DFT results

| compound | space group | case | theory | remark | result |
|---|---|---|---|---|---|
| orthorhombic Ta2Bi2SrO9 | Cmc2_1 | aluminum on the strontium site | HSE06 + a hydrogenic model with r²SCAN's band mass | the host's gap is unsure; this method missed its lab check | ε(+/0) − Ev 3.76 eV; Ec − ε(+/0) 0.00 eV |
| monoclinic HfO2 | P21/c | In on Hf's site next to Nb on Hf's site, charge -1, spin 1/2, about C1 symmetry, nucleus: O with 1 Nb at 1.94 Å, 1 Hf at 2.10 Å and 1 In at 2.13 Å, 1.94 Å from the atom with the most spin | DD-PBE0 on HSE06 geometries | - | isotropic hyperfine parameter a for ¹⁷O 4.43 MHz; anisotropic ¹⁷O hyperfine coupling constant b (A∥ = a + 2b) -4.31 MHz; spin density integrated over the atom's Voronoi cell 0.026 electrons |
| periclase (MgO) | - | gallium-vacancy pair (Ga_Mg–V_Mg), charge 0, spin 1/2, about Cs symmetry, nucleus: Ga with 6 O at 1.95 to 2.13 Å, part of the defect, 4.6 Å from the atom with the most spin | DD-PBE0 on HSE06 geometries | HSE06, which gave the structure, may spread the hole too far; the isotropic part lacks core polarization | ⁶⁹Ga isotropic hyperfine coupling -1.74 MHz; axial hyperfine coupling constant b of ⁶⁹Ga (with A∥ = a + 2b) 0.20 MHz |
| *HfH(NH)Cl → *Hf(NH)Cl + *H on the Hf/N-terminated HfN(100) facet | - | - | rev-vdW-DF2 | this method puts whole depositions too far uphill | reaction energy with each species adsorbed separately 0.48 eV |
| bare Si0.5Ge0.5(100), with buckled dimers (p(2×2)) | - | O atom (bonded to H and C) of intact adsorbed acetylacetone (enol), coverage 0.82 per nm² | PBEsol ΔSCF on r²SCAN+rVV10 geometries | not checked against measurements; one random arrangement of the alloy | O 1s BE shift vs. O bound to H and C in Hacac vapor -1.71 eV |
| amorphous In-Ga-Zn oxide (In:Ga:Zn = 2:1:2) | - | O atom (bonded to 2 In and 1 Ga; 3.22 Å from the defect) at an O vacancy (charge 0; the missing O was bonded to 1 In, 1 Ga and 1 Zn; nearest metals Ga at 1.6 Å, In at 1.6 Å, Zn at 2.0 Å, In at 3.3 Å and Zn at 3.4 Å) | HSE06 on r²SCAN geometries | such values missed their lab check; a learned potential made the glass | electric quadrupole coupling constant C_Q of the O-17 nucleus 5.03 MHz |
| bare Ti(0001) surface | - | ordered monolayer of the phosphonic acid C18H39O3P (R-PO(OH)2 → RPO3H* + ½ H2, R = octadecyl), 3.85 molecules/nm², 2 per cell | optB88-vdW on rev-vdW-DF2 geometries | this kind of calculation missed its lab check; r2SCAN+rVV10's magnetism here may be an artefact; such changes were mostly too negative; noisy by about 0.05 eV; a packing that reacted further is lower, so the layer may not last; without spin, though the layer may be magnetic | overlayer-induced change in work function ΔW -2.22 eV |
| gas-phase reaction between RuH2(PF3)4 and atomic H yielding RuH(PF3)4 and H2 by abstraction | - | - | r²SCAN-D4//ωB97X-D3(BJ) | the same calculation in ωB97M-V missed its lab check on transition metals' reaction enthalpies | heat of reaction ΔH at 298 K -115.7 kJ mol⁻¹ |